Computed values

* InGaSeTe [#186], ultrathin sheet, 2L: PET-MAD-S 1.6+D3(BJ) (machine-learned potential) energy of cleavage 0.30 J/m2